Simulation summary

According to r2SCAN with semicore states, an O atom (bonded to 2 Ga and 1 Zn at 1.85 to 1.98 Å) in amorphous InGaZnO4 (defect-free, quenched sample 1) (remark: such values missed their lab check; a learned potential made the glass) has a ¹⁷O NMR quadrupolar coupling parameter C_Q of 5.24 MHz.